Relaxed structures from a DFT study of MoO2Cl2 adsorbed on Cu(100), with half a layer of Cl in fourfold hollows (c(2×2))

They can include metastable forms and reference structures, such as a clean host or a free molecule. Learned potentials proposed many of the starting structures, and made any amorphous part.

A slab (Cl10Cu64MoO2), relaxed in r2SCAN+rVV10 with the first 32 atoms held:
77
Lattice="10.07 0 0 0 10.07 0 0 0 28" pbc="T T F"
Cu 1.259 1.259 5
Cu 3.776 1.259 5
Cu 6.294 1.259 5
Cu 8.811 1.259 5
Cu 1.259 3.776 5
Cu 3.776 3.776 5
Cu 6.294 3.776 5
Cu 8.811 3.776 5
Cu 1.259 6.294 5
Cu 3.776 6.294 5
Cu 6.294 6.294 5
Cu 8.811 6.294 5
Cu 1.259 8.811 5
Cu 3.776 8.811 5
Cu 6.294 8.811 5
Cu 8.811 8.811 5
Cu 0 0 6.78
Cu 2.518 0 6.78
Cu 5.035 0 6.78
Cu 7.553 0 6.78
Cu 0 2.518 6.78
Cu 2.518 2.518 6.78
Cu 5.035 2.518 6.78
Cu 7.553 2.518 6.78
Cu 0 5.035 6.78
Cu 2.518 5.035 6.78
Cu 5.035 5.035 6.78
Cu 7.553 5.035 6.78
Cu 0 7.553 6.78
Cu 2.518 7.553 6.78
Cu 5.035 7.553 6.78
Cu 7.553 7.553 6.78
Cu 1.257 1.257 8.582
Cu 3.776 1.257 8.566
Cu 6.296 1.257 8.582
Cu 8.812 1.26 8.569
Cu 1.257 3.777 8.567
Cu 3.776 3.777 8.582
Cu 6.296 3.777 8.567
Cu 8.812 3.777 8.586
Cu 1.258 6.295 8.583
Cu 3.776 6.295 8.569
Cu 6.295 6.295 8.583
Cu 8.812 6.294 8.569
Cu 1.259 8.811 8.569
Cu 3.776 8.81 8.583
Cu 6.294 8.811 8.569
Cu 8.812 8.812 8.584
Cu 0.001 0.002 10.368
Cu 2.517 0 10.366
Cu 5.036 0 10.366
Cu 7.552 0.002 10.368
Cu 2.513 2.514 10.355
Cu 5.04 2.514 10.355
Cu 7.554 2.519 10.369
Cu 10.069 2.519 10.369
Cu -0.001 5.035 10.368
Cu 2.515 5.038 10.361
Cu 5.038 5.038 10.361
Cu 7.554 5.035 10.369
Cu 0 7.554 10.366
Cu 2.518 7.552 10.37
Cu 5.034 7.552 10.37
Cu 7.553 7.554 10.366
Cl 1.26 1.265 12.021
Cl 6.292 1.265 12.021
Cl 3.777 3.771 12.001
Cl 8.812 3.775 12.027
Cl 1.25 6.293 12.013
Cl 6.303 6.294 12.013
Cl 3.776 8.823 12.007
Cl 8.812 8.817 12.019
O 3.776 6.307 14.134
Cl 1.879 3.815 14.959
Cl 5.68 3.819 14.957
Mo 3.778 5.006 15.195
O 3.778 5.661 16.736

A slab (Cl10Cu64MoO2), relaxed in r2SCAN+rVV10 with the first 32 atoms held:
77
Lattice="10.07 0 0 0 10.07 0 0 0 28" pbc="T T F"
Cu 1.259 1.259 5
Cu 3.776 1.259 5
Cu 6.294 1.259 5
Cu 8.811 1.259 5
Cu 1.259 3.776 5
Cu 3.776 3.776 5
Cu 6.294 3.776 5
Cu 8.811 3.776 5
Cu 1.259 6.294 5
Cu 3.776 6.294 5
Cu 6.294 6.294 5
Cu 8.811 6.294 5
Cu 1.259 8.811 5
Cu 3.776 8.811 5
Cu 6.294 8.811 5
Cu 8.811 8.811 5
Cu 0 0 6.78
Cu 2.518 0 6.78
Cu 5.035 0 6.78
Cu 7.553 0 6.78
Cu 0 2.518 6.78
Cu 2.518 2.518 6.78
Cu 5.035 2.518 6.78
Cu 7.553 2.518 6.78
Cu 0 5.035 6.78
Cu 2.518 5.035 6.78
Cu 5.035 5.035 6.78
Cu 7.553 5.035 6.78
Cu 0 7.553 6.78
Cu 2.518 7.553 6.78
Cu 5.035 7.553 6.78
Cu 7.553 7.553 6.78
Cu 1.258 1.26 8.583
Cu 3.776 1.261 8.568
Cu 6.296 1.261 8.582
Cu 8.812 1.259 8.57
Cu 1.259 3.776 8.569
Cu 3.776 3.776 8.586
Cu 6.293 3.776 8.57
Cu 8.811 3.776 8.585
Cu 1.258 6.293 8.583
Cu 3.776 6.292 8.568
Cu 6.296 6.292 8.582
Cu 8.812 6.294 8.57
Cu 1.258 8.812 8.569
Cu 3.776 8.812 8.582
Cu 6.295 8.812 8.566
Cu 8.813 8.812 8.584
Cu 0.001 -0.001 10.371
Cu 2.515 0.003 10.362
Cu 5.039 0.005 10.356
Cu 7.553 0.001 10.367
Cu -0.001 2.518 10.367
Cu 2.518 2.519 10.369
Cu 5.034 2.519 10.37
Cu 7.551 2.517 10.368
Cu -0.001 5.035 10.367
Cu 2.518 5.034 10.37
Cu 5.034 5.034 10.37
Cu 7.551 5.036 10.368
Cu 2.515 7.55 10.362
Cu 5.039 7.548 10.356
Cu 0.001 7.553 10.371
Cu 7.553 7.552 10.367
Cl 1.259 1.267 12.014
Cl 6.289 1.258 12.021
Cl 3.777 3.776 12.028
Cl 8.807 3.777 12.019
Cl 1.26 6.286 12.014
Cl 6.288 6.295 12.021
Cl 3.782 8.812 12.002
Cl 8.8 8.811 12.008
O 1.247 8.813 14.151
Cl 3.735 0.653 14.958
Cl 3.745 6.923 14.974
Mo 2.551 8.82 15.209
O 1.901 8.825 16.751

A slab (Cl10Cu64MoO2), relaxed in r2SCAN+rVV10 with the first 32 atoms held:
77
Lattice="10.07 0 0 0 10.07 0 0 0 28" pbc="T T F"
Cu 1.259 1.259 5
Cu 3.776 1.259 5
Cu 6.294 1.259 5
Cu 8.811 1.259 5
Cu 1.259 3.776 5
Cu 3.776 3.776 5
Cu 6.294 3.776 5
Cu 8.811 3.776 5
Cu 1.259 6.294 5
Cu 3.776 6.294 5
Cu 6.294 6.294 5
Cu 8.811 6.294 5
Cu 1.259 8.811 5
Cu 3.776 8.811 5
Cu 6.294 8.811 5
Cu 8.811 8.811 5
Cu 0 0 6.78
Cu 2.518 0 6.78
Cu 5.035 0 6.78
Cu 7.553 0 6.78
Cu 0 2.518 6.78
Cu 2.518 2.518 6.78
Cu 5.035 2.518 6.78
Cu 7.553 2.518 6.78
Cu 0 5.035 6.78
Cu 2.518 5.035 6.78
Cu 5.035 5.035 6.78
Cu 7.553 5.035 6.78
Cu 0 7.553 6.78
Cu 2.518 7.553 6.78
Cu 5.035 7.553 6.78
Cu 7.553 7.553 6.78
Cu 1.26 1.26 8.582
Cu 3.776 1.259 8.569
Cu 6.293 1.259 8.582
Cu 8.811 1.259 8.568
Cu 1.259 3.776 8.569
Cu 3.776 3.776 8.584
Cu 6.294 3.777 8.568
Cu 8.812 3.777 8.584
Cu 1.259 6.293 8.582
Cu 3.777 6.294 8.568
Cu 6.294 6.294 8.583
Cu 8.811 6.293 8.569
Cu 1.259 8.811 8.568
Cu 3.777 8.812 8.584
Cu 6.293 8.811 8.569
Cu 8.812 8.812 8.584
Cu 0.002 0.002 10.362
Cu 2.517 0 10.367
Cu 5.035 0 10.368
Cu 7.551 0.001 10.364
Cu 0 2.517 10.367
Cu 2.516 2.516 10.369
Cu 5.034 2.518 10.365
Cu 7.553 2.519 10.364
Cu 0 5.035 10.368
Cu 2.518 5.034 10.365
Cu 5.034 5.034 10.365
Cu 7.554 5.035 10.368
Cu 0.001 7.551 10.364
Cu 2.519 7.553 10.364
Cu 5.035 7.553 10.368
Cu 7.551 7.551 10.365
Cl 1.25 1.25 12.017
Cl 6.298 1.271 12.011
Cl 3.772 3.772 12.018
Cl 8.815 3.777 12.018
Cl 1.272 6.298 12.011
Cl 6.286 6.285 12.016
Cl 3.777 8.815 12.018
Cl 8.804 8.804 12.014
Cl 8.916 6.27 14.692
Cl 6.273 8.916 14.694
O 9.444 9.439 15.167
Mo 8.28 8.277 15.494
O 8.173 8.169 17.161

A slab (Cl10Cu64MoO2), relaxed in r2SCAN+rVV10 with the first 32 atoms held:
77
Lattice="10.07 0 0 0 10.07 0 0 0 28" pbc="T T F"
Cu 1.259 1.259 5
Cu 3.776 1.259 5
Cu 6.294 1.259 5
Cu 8.811 1.259 5
Cu 1.259 3.776 5
Cu 3.776 3.776 5
Cu 6.294 3.776 5
Cu 8.811 3.776 5
Cu 1.259 6.294 5
Cu 3.776 6.294 5
Cu 6.294 6.294 5
Cu 8.811 6.294 5
Cu 1.259 8.811 5
Cu 3.776 8.811 5
Cu 6.294 8.811 5
Cu 8.811 8.811 5
Cu 0 0 6.78
Cu 2.518 0 6.78
Cu 5.035 0 6.78
Cu 7.553 0 6.78
Cu 0 2.518 6.78
Cu 2.518 2.518 6.78
Cu 5.035 2.518 6.78
Cu 7.553 2.518 6.78
Cu 0 5.035 6.78
Cu 2.518 5.035 6.78
Cu 5.035 5.035 6.78
Cu 7.553 5.035 6.78
Cu 0 7.553 6.78
Cu 2.518 7.553 6.78
Cu 5.035 7.553 6.78
Cu 7.553 7.553 6.78
Cu 1.259 1.258 8.585
Cu 3.775 1.258 8.568
Cu 6.293 1.258 8.582
Cu 8.812 1.258 8.568
Cu 1.258 3.776 8.569
Cu 3.775 3.778 8.582
Cu 6.294 3.778 8.567
Cu 8.812 3.777 8.584
Cu 1.26 6.293 8.584
Cu 3.777 6.295 8.57
Cu 6.294 6.295 8.583
Cu 8.811 6.293 8.569
Cu 1.26 8.812 8.569
Cu 3.776 8.81 8.584
Cu 6.294 8.811 8.569
Cu 8.812 8.811 8.583
Cu 0.001 0.001 10.367
Cu 2.517 0 10.369
Cu 0 2.517 10.369
Cu 2.516 2.517 10.368
Cu 5.031 2.521 10.357
Cu 7.555 2.519 10.36
Cu 0 5.034 10.368
Cu 2.518 5.034 10.367
Cu 5.034 5.036 10.366
Cu 7.553 5.034 10.366
Cu 0.002 7.55 10.363
Cu 2.519 7.552 10.368
Cu 5.036 7.554 10.372
Cu 7.552 7.552 10.368
Cu 5.034 10.068 10.364
Cu 7.553 10.069 10.363
Cl 1.254 1.259 12.024
Cl 6.29 1.27 12.004
Cl 3.775 3.771 12.018
Cl 8.811 3.774 12.023
Cl 1.261 6.29 12.021
Cl 6.294 6.282 12.009
Cl 3.773 8.817 12.016
Cl 8.823 8.804 12.01
O 6.366 8.768 14.171
Cl 8.455 1.075 14.879
O 5.216 0.942 15.133
Mo 6.552 10.01 15.284
Cl 6.59 9.139 17.356

A slab (Cl10Cu64MoO2), relaxed in r2SCAN+rVV10 with the first 32 atoms held:
77
Lattice="10.07 0 0 0 10.07 0 0 0 28" pbc="T T F"
Cu 1.259 1.259 5
Cu 3.776 1.259 5
Cu 6.294 1.259 5
Cu 8.811 1.259 5
Cu 1.259 3.776 5
Cu 3.776 3.776 5
Cu 6.294 3.776 5
Cu 8.811 3.776 5
Cu 1.259 6.294 5
Cu 3.776 6.294 5
Cu 6.294 6.294 5
Cu 8.811 6.294 5
Cu 1.259 8.811 5
Cu 3.776 8.811 5
Cu 6.294 8.811 5
Cu 8.811 8.811 5
Cu 0 0 6.78
Cu 2.518 0 6.78
Cu 5.035 0 6.78
Cu 7.553 0 6.78
Cu 0 2.518 6.78
Cu 2.518 2.518 6.78
Cu 5.035 2.518 6.78
Cu 7.553 2.518 6.78
Cu 0 5.035 6.78
Cu 2.518 5.035 6.78
Cu 5.035 5.035 6.78
Cu 7.553 5.035 6.78
Cu 0 7.553 6.78
Cu 2.518 7.553 6.78
Cu 5.035 7.553 6.78
Cu 7.553 7.553 6.78
Cu 1.265 1.269 8.581
Cu 3.775 1.275 8.594
Cu 6.292 1.261 8.575
Cu 8.812 1.27 8.552
Cu 1.262 3.778 8.581
Cu 3.78 3.774 8.617
Cu 6.309 3.776 8.57
Cu 8.82 3.777 8.591
Cu 1.263 6.288 8.579
Cu 3.775 6.278 8.592
Cu 6.292 6.289 8.579
Cu 8.809 6.284 8.553
Cu 1.266 8.814 8.551
Cu 3.77 8.81 8.584
Cu 6.275 8.809 8.553
Cu 8.803 8.812 8.55
Cu 7.545 7.559 10.324
Cu 10.04 7.57 10.308
Cu 7.551 10.062 10.316
Cu 10.046 10.059 10.314
Cu 2.514 0.014 10.37
Cu 5.027 0.005 10.371
Cu 0.015 2.506 10.372
Cu 2.541 2.522 10.414
Cu 5.035 2.5 10.378
Cu 7.563 2.501 10.371
Cu 2.543 5.04 10.401
Cu 5.037 5.039 10.376
Cu 0.017 5.056 10.375
Cu 7.562 5.052 10.375
Cu 2.509 7.545 10.372
Cu 5.02 7.538 10.373
O 5.232 3.759 11.946
Cl 1.127 1.022 12.011
Cl 6.4 1.079 12.019
Cl 8.835 3.782 11.987
Cl 6.369 6.483 12.041
Cl 1.115 6.564 12.013
Cl 3.779 8.821 12.004
Cl 8.758 8.814 11.963
Cl 2.467 3.806 12.417
Mo 4.75 3.825 13.662
O 4.289 2.324 14.218
Cl 6.745 4.098 14.691
Cl 3.778 5.616 14.69

A slab (Cl10Cu64MoO2), relaxed in rev-vdW-DF2 with the first 32 atoms held:
77
Lattice="10.204 0 0 0 10.204 0 0 0 28.3724" pbc="T T F"
Cu 1.276 1.276 5.066
Cu 3.826 1.276 5.066
Cu 6.378 1.276 5.066
Cu 8.928 1.276 5.066
Cu 1.276 3.826 5.066
Cu 3.826 3.826 5.066
Cu 6.378 3.826 5.066
Cu 8.928 3.826 5.066
Cu 1.276 6.378 5.066
Cu 3.826 6.378 5.066
Cu 6.378 6.378 5.066
Cu 8.928 6.378 5.066
Cu 1.276 8.928 5.066
Cu 3.826 8.928 5.066
Cu 6.378 8.928 5.066
Cu 8.928 8.928 5.066
Cu 0 0 6.87
Cu 2.551 0 6.87
Cu 5.102 0 6.87
Cu 7.653 0 6.87
Cu 0 2.551 6.87
Cu 2.551 2.551 6.87
Cu 5.102 2.551 6.87
Cu 7.653 2.551 6.87
Cu 0 5.102 6.87
Cu 2.551 5.102 6.87
Cu 5.102 5.102 6.87
Cu 7.653 5.102 6.87
Cu 0 7.653 6.87
Cu 2.551 7.653 6.87
Cu 5.102 7.653 6.87
Cu 7.653 7.653 6.87
Cu 1.274 1.274 8.692
Cu 3.827 1.274 8.677
Cu 6.38 1.274 8.692
Cu 8.929 1.277 8.68
Cu 1.273 3.827 8.678
Cu 3.827 3.827 8.69
Cu 6.38 3.827 8.678
Cu 8.929 3.827 8.696
Cu 1.275 6.379 8.693
Cu 3.827 6.379 8.679
Cu 6.379 6.379 8.692
Cu 8.929 6.378 8.68
Cu 1.276 8.928 8.68
Cu 3.827 8.927 8.693
Cu 6.378 8.929 8.68
Cu 8.929 8.929 8.694
Cu 0.001 0.002 10.496
Cu 2.551 0 10.495
Cu 5.103 0 10.495
Cu 7.653 0.002 10.496
Cu 2.546 2.547 10.482
Cu 5.107 2.547 10.482
Cu 7.655 2.552 10.497
Cu 10.203 2.552 10.497
Cu -0.001 5.102 10.497
Cu 2.548 5.105 10.488
Cu 5.105 5.105 10.488
Cu 7.655 5.102 10.496
Cu 0 7.654 10.494
Cu 2.552 7.653 10.498
Cu 5.102 7.653 10.497
Cu 7.654 7.655 10.493
Cl 3.828 3.822 12.138
Cl 1.278 1.282 12.164
Cl 6.376 1.28 12.164
Cl 8.929 3.825 12.17
Cl 1.268 6.376 12.156
Cl 6.387 6.379 12.154
Cl 3.827 8.939 12.151
Cl 8.93 8.934 12.161
O 3.835 6.366 14.385
Cl 5.778 3.87 15.127
Cl 1.98 3.823 15.188
Mo 3.868 5.04 15.435
O 3.886 5.669 17

A slab (Cl10Cu64MoO2), relaxed in vdW-DF2 with the first 32 atoms held:
77
Lattice="10.6168 0 0 0 10.6168 0 0 0 29.5204" pbc="T T F"
Cu 1.327 1.327 5.272
Cu 3.981 1.327 5.272
Cu 6.636 1.327 5.272
Cu 9.289 1.327 5.272
Cu 1.327 3.981 5.272
Cu 3.981 3.981 5.272
Cu 6.636 3.981 5.272
Cu 9.289 3.981 5.272
Cu 1.327 6.636 5.272
Cu 3.981 6.636 5.272
Cu 6.636 6.636 5.272
Cu 9.289 6.636 5.272
Cu 1.327 9.289 5.272
Cu 3.981 9.289 5.272
Cu 6.636 9.289 5.272
Cu 9.289 9.289 5.272
Cu 0 0 7.148
Cu 2.655 0 7.148
Cu 5.308 0 7.148
Cu 7.963 0 7.148
Cu 0 2.655 7.148
Cu 2.655 2.655 7.148
Cu 5.308 2.655 7.148
Cu 7.963 2.655 7.148
Cu 0 5.308 7.148
Cu 2.655 5.308 7.148
Cu 5.308 5.308 7.148
Cu 7.963 5.308 7.148
Cu 0 7.963 7.148
Cu 2.655 7.963 7.148
Cu 5.308 7.963 7.148
Cu 7.963 7.963 7.148
Cu 1.325 1.322 9.042
Cu 3.981 1.322 9.037
Cu 6.639 1.323 9.043
Cu 9.289 1.328 9.043
Cu 1.321 3.981 9.038
Cu 3.982 3.981 9.035
Cu 6.64 3.981 9.038
Cu 9.29 3.981 9.048
Cu 1.325 6.638 9.041
Cu 3.981 6.638 9.039
Cu 6.638 6.637 9.041
Cu 9.289 6.635 9.042
Cu 1.326 9.289 9.043
Cu 3.982 9.287 9.043
Cu 6.634 9.289 9.043
Cu 9.29 9.29 9.045
Cu 2.65 0 10.908
Cu 7.96 0.002 10.91
Cu 2.644 2.644 10.886
Cu 5.315 2.648 10.887
Cu 7.963 2.652 10.913
Cu 10.612 2.657 10.912
Cu 2.649 5.313 10.892
Cu 5.31 5.31 10.892
Cu 7.961 5.309 10.911
Cu 10.614 5.304 10.911
Cu 2.654 7.957 10.912
Cu 5.304 7.962 10.911
Cu 7.962 7.962 10.906
Cu 10.615 7.965 10.907
Cu 0 10.616 10.91
Cu 5.308 10.612 10.91
Cl 3.964 3.956 12.613
Cl 1.296 6.628 12.645
Cl 6.617 6.644 12.644
Cl 3.947 9.315 12.64
Cl 1.292 1.349 12.658
Cl 6.617 1.33 12.657
Cl 9.254 3.99 12.665
Cl 9.273 9.291 12.652
O 3.964 6.661 14.82
Cl 2.036 4.141 15.717
Cl 5.88 4.135 15.718
Mo 3.961 5.376 15.954
O 3.962 6.084 17.509
